Calculated properties

Formula & Space group & Case & Method & Result \\
\hline
YScAg4 & P4/mmm & - & DFT (LDA) & density of states within about 0.2 eV of the Fermi energy 0.455 states/eV per atom \\
K2TlBr3 & Immm & (010) surface, 9.8 Å film & DFT (r2SCAN) & IP 5.79 eV \\